Q: What does RPBE//rev-vdW-DF2 give for the reaction HCOOH* → COOH* + H* on Ir(111) precovered with 1.9 acac per nm² (1.61 nm² cell, acac: acetylacetonate) (remark: any barrier to entering the layer is left out)?
A: The transition-state level on the energy profile, with the gas-phase reactant as zero is 0.91 eV.

Q: What does r²SCAN+rVV10//rev-vdW-DF2 give for the reaction Ru(acac)2(CO)2* → Ru(acac)(CO)2* + acac* on Ru(10-15) precovered with 5.9 CO per nm² (1.69 nm² cell, acac: acetylacetonate) (remark: the same calculation in rev-vdW-DF2 missed its lab check on clean surfaces' barriers; any barrier to entering the layer is left out; DFT didn't follow the whole path)?
A: The transition-state level on the energy profile, with the gas-phase reactant as zero is -2.29 eV.

Q: What does r²SCAN+rVV10//rev-vdW-DF2 give for CH3CH2I(a) → CH2CH2I(a) + H(a) on the Mo(110) surface with a preadsorbed bromine density of 5.3 atoms/nm² (supercell area of 1.12 nm²) (remark: the same calculation in rev-vdW-DF2 missed its lab check on clean surfaces' barriers; the layer rearranges into a higher form than its reference, and a lower one may exist; any barrier to entering the layer is left out; the saddle is mainly another motion than the bond's breaking; further bonds break past the saddle)?
A: The transition-state level on the energy profile, with the gas-phase reactant as zero is -0.60 eV.

Task: estimate the r²SCAN+rVV10//rev-vdW-DF2 result for SiH4* dissociation into SiH3* and H* on Si-terminated TaSi2(10-12) with 19.6 preadsorbed F atoms per nm² (supercell area of 1.53 nm²) (remark: the same calculation in rev-vdW-DF2 missed its lab check on clean surfaces' barriers; the layer has a lower arrangement that the search missed; the surface itself rearranges; may include a further rebuilding of the surface; only an estimate, as no saddle converged; a reactant or product has no intact minimum).
Answer: transition-state level on the energy profile, with the gas-phase reactant as zero 2.20 eV

Task: estimate the r²SCAN+rVV10//rev-vdW-DF2 result for the reaction Al(N(CH3)2)3* → Al(N(CH3)2)2* + N(CH3)2* on Al-terminated θ-CuAl2(001) precovered with 1.1 iPr-amd per nm² (1.83 nm² cell, iPr-amd: N,N'-diisopropylacetamidinate) (remark: the same calculation in rev-vdW-DF2 missed its lab check on clean surfaces' barriers).
Answer: transition-state level on the energy profile, with the gas-phase reactant as zero -1.62 eV and ΔΔE_TS (covered − clean, each vs. gas phase) 0.21 eV

Task: estimate the r²SCAN+rVV10//rev-vdW-DF2 result for the surface step Rh(acac)3* → Rh(acac)2* + acac* on a slab of Rh(111) carrying 0.6 preadsorbed acetylacetonate per nm² (1.57 nm² cell, acac: acetylacetonate) (remark: the same calculation in rev-vdW-DF2 missed its lab check on clean surfaces' barriers; any barrier to entering the layer is left out; an earlier saddle may be higher; the slab's lower magnetic state isn't used).
Answer: transition-state level on the energy profile, with the gas-phase reactant as zero -1.64 eV

Q: What does optB88-vdW//rev-vdW-DF2 give for the Cl-transfer step SiCl3N(C(CH3)(NCH(CH3)2))(CH(CH3)2)* → SiCl2N(C(CH3)(NCH(CH3)2))(CH(CH3)2)* + Cl* on the Ni/Si-terminated NiSi(010) surface (axes b < a < c) (remark: the same calculation in rev-vdW-DF2 missed its lab check)?
A: The transition-state level on the energy profile, with the gas-phase reactant as zero is -0.84 eV.

Task: estimate the r²SCAN+rVV10//rev-vdW-DF2 result for hydrogen transfer to the surface (Si3H8* → SiH3SiH2SiH2* + H*) on Si-terminated C54-TiSi2(111) with an initial F adatom density of 15.4 nm⁻² (supercell area of 1.36 nm²) (remark: the same calculation in rev-vdW-DF2 missed its lab check on clean surfaces' barriers; the layer has a lower arrangement that the search missed; the surface itself rearranges; counts from the reactant's rearranged layer; may include a further rebuilding of the surface).
Answer: transition-state level on the energy profile, with the gas-phase reactant as zero 1.15 eV